Calculated properties

crystal, theory, remark, κAF(300 K) [W/mK], thermal diffusivity at room temperature [mm²/s]
non-crystalline Ga14Ge18Se68 (at.%), r2SCAN+rVV10, a learned potential made the glass; this method failed its lab check; its conductivities tend to be low, 0.157, 0.119
non-crystalline C49H24Si17N10 (mass density 1.893 g cm⁻³), r2SCAN+rVV10, a learned potential made the glass; this method failed its lab check; its conductivities tend to be low, 0.825, 0.501
amorphous Hf33Al30Y24Ta13 oxide, r2SCAN+rVV10, a learned potential made the glass; this method failed its lab check; its conductivities tend to be low, 0.843, 0.344
non-crystalline Ge22Sb22Te22Se34 (at.%), r2SCAN+rVV10, a learned potential made the glass; this method failed its lab check; its conductivities tend to be low, 0.155, 0.120
non-crystalline Ge23Te40Se37 (at.%), r2SCAN+rVV10, a learned potential made the glass; this method failed its lab check; its conductivities tend to be low, 0.122, 0.103
non-crystalline C71H15Si14 (mass density 2.812 g cm⁻³), r2SCAN+rVV10, a learned potential made the glass; the glass is under strong stress; this method failed its lab check; its conductivities tend to be low, 1.33, 0.626
non-crystalline (SiO2)0.758(K2O)0.186(Na2O)0.056, r2SCAN+rVV10, a learned potential made the glass; this method failed its lab check; its conductivities tend to be low, 0.588, 0.344
non-crystalline (HfO2)0.71(Sc2O3)0.29, r2SCAN+rVV10, a learned potential made the glass; this method failed its lab check; its conductivities tend to be low, 0.926, 0.356
Bi0.58Hf0.24Ta0.18O1.8 glass, r2SCAN+rVV10, a learned potential made the glass; this method failed its lab check; its conductivities tend to be low, 0.597, 0.276
non-crystalline (Ta2O5)0.491(Nb2O5)0.327(SiO2)0.182, r2SCAN+rVV10, a learned potential made the glass; this method failed its lab check; its conductivities tend to be low, 0.660, 0.317
non-crystalline Si0.81Mg0.19O1.58N0.16, r2SCAN+rVV10, a learned potential made the glass; this method failed its lab check; its conductivities tend to be low, 1.02, 0.527
non-crystalline Si46B33H21 (mass density 2.183 g cm⁻³), r2SCAN+rVV10, a learned potential made the glass; this method failed its lab check; its conductivities tend to be low, 0.588, 0.309